Calculated properties

La2NiGaSi2 (Imm2, orthorhombic) was studied in rMS-RPBEl, where its average DOS within approximately ±0.2 eV of the Fermi level equals 0.620 states/eV per atom.
The (101) surface of Ti2Ge (I4/mcm) (11.7 Å film) was studied in SCAN+rVV10, where its computed energy gap equals 0.00 eV.
Within PBEsol+DMFT, silicon at the iron position (Si_Fe) in D019 Fe3Ga (1 of 18 replaced) is found to have a max. long-lived d moment (PM state) of 1.868 μB and a maximum equal-time d-shell moment of 2.370 μB.
Within GGA-PBEsol, tin at the bismuth position (Sn_Bi) in NaBiZr2O6 (R3, rhombohedral) (1 of 4 replaced) is found to have a ΔE_sub of 0.46 eV.
Within HSE, the (110) SrTcO3 surface (C2/m, monoclinic) (slab thickness = 10.4 Å) is found to have an electron affinity χ of 2.68 eV.
Within GGA-PBEsol, the (11-20) ordered ZnS0.4Se0.2Te0.4 surface (R3m, rhombohedral) (slab thickness = 8.1 Å) is found to have a surface energy of 0.27 J/m2.
Ca2CuNiSi4 (Imm2, orthorhombic) was studied in r²SCAN, where its formation energy from the elements equals -0.45 eV/atom.
The (11-20) surface of InAlSb2 (R3m) (6.7 Å film) was studied in PBEsol+D3, where its VBM depth below vacuum equals 4.73 eV.
A neutral vacant hafnium site (Va_Hf) (next to 3 C and 3 N) in CrHfCN (P3m1, trigonal) (supercell of 48 atoms) was studied in PBEsol+DMFT, where its max. long-lived d moment (PM state) equals 2.584 μB and its maximum equal-time d-shell moment equals 2.952 μB.
the (11-20) Sr2Ca4La surface (P3m1, trigonal) (slab thickness = 5.8 Å) was studied in HSE (remark: doubtful: it includes the strain energy of another functional's geometry), where its surface energy equals 0.47 J/m2.
the (101) RhCo surface (I41/amd, tetragonal) (slab thickness = 13.0 Å) was studied in BLYP, where its magnetic moment per atom equals 0.99 μB/atom.
Within r²SCAN+rVV10, the (001) FeAl5 surface (Pmma, orthorhombic) (slab thickness = 13.9 Å) is found to have a vacuum work function of 4.40 eV.
A neutral vacant indium site (Va_In) (site 1 of 6) in In6GaP4As3 (P1, triclinic) (vs. pure elements, 28 atoms/cell) was studied in r²SCAN, where its E_f equals 3.81 eV.
Within HSE, ordered InP0.8Sb0.2 (Cm, monoclinic) is found to have a min. internuclear distance of 2.550 angstrom.
Within GGA-PBEsol, Cu5AlZnGa (Fmm2, orthorhombic) is found to have an average DOS within approximately ±0.4 eV of the Fermi level of 0.223 states/eV per atom.
Within GGA-PBEsol, magnesium at the calcium position (Mg_Ca) in Ca2LaIn9 (P4/mmm, tetragonal) (1 of 4 replaced) is found to have a ΔE_sub of 1.36 eV.
Within r²SCAN, the (100) surface of La2Cu2O5 (Pbam) (5.4 Å film) is found to have a surface energy of 1.61 J/m2.
Within r²SCAN, the (110) CdSn3Se4 surface (P4/mmm, tetragonal) (slab thickness = 11.8 Å) is found to have an electron affinity χ of 3.92 eV.
Within LDA, the (10-11) surface of MgHfO3 (R-3) (17.5 Å film) is found to have an electron affinity χ of 2.91 eV.
Within HSE, the (110) Si-III surface (d_slab = 4.7 Å, hydrogen termination) is found to have a VBM depth below vacuum of 5.46 eV.
Within HSE, tungsten at the aluminum position (W_Al) (11-fold site) in Pt2Al3 (P-3m1, trigonal) (1 of 27 replaced) is found to have a ΔE_sub of 3.71 eV.
Ca6Ta6W2N15Cl (R3m) was studied in HSE, where its average DOS within approximately ±0.4 eV of the Fermi level equals 0.316 states/eV per atom.
Within WC, Co2Hf3Si4 (C2/m, monoclinic) is found to have an average DOS within approximately ±0.4 eV of the Fermi level of 0.565 states/eV per atom.
the (100) Zn2AlNO2 surface (Cmc21, orthorhombic) (slab thickness = 9.5 Å) was studied in N12-SX, where its electron affinity χ equals 2.63 eV.
Within r²SCAN+D3(BJ), an atomically thin sheet of ordered Sn0.75Ge0.25S0.25Se1.75 (Cm, monoclinic) (1-layer-thick film) (remark: doubtful) is found to have a VBM depth below vacuum of 6.20 eV.
Within SG4, the (110) SrAuAg surface (Pnma, orthorhombic) (slab thickness = 6.0 Å) is found to have a vacuum work function of 3.32 eV.
When GaN (F-43m) is measured, the band gap is 3.24 eV (zincblende, 300 K, direct). zinc-blende GaN (F-43m) was studied in HSE03, where its computed energy gap equals 2.77 eV.
the (10-10) NiAl5 surface (P-3m1, trigonal) (slab thickness = 9.8 Å) was studied in LDA, where its vacuum work function equals 4.11 eV.
Within r²SCAN, tellurium at the phosphorus position (Te_P) (next to 3 Nb and 3 Ta) in TaNbMoP3 (P3m1, trigonal) (1 of 12 replaced) is found to have an average DOS within approximately ±0.4 eV of the Fermi level of 0.371 states/eV per atom.
Within PBEsol+D3(BJ), Bi4Se3O4 (Amm2, orthorhombic) (remark: doubtful) is found to have a CBM effective mass of 0.41 mₑ.
Within AM05, AuAg4Sn (Amm2, orthorhombic) (remark: doubtful: it includes the strain energy of another functional's geometry) is found to have a formation energy from the elements of -0.01 eV/atom.
Neutral antisite selenium on the sulfur sublattice (Se_S) (next to 1 Hf and 2 Pt) in HfPt3S2Se6 (Cm, monoclinic) (supercell of 24 atoms) was studied in PBE0, where its computed max. energy gap near EF equals 1.205 eV and its computed energy gap between occupied and unoccupied states equals 1.205 eV.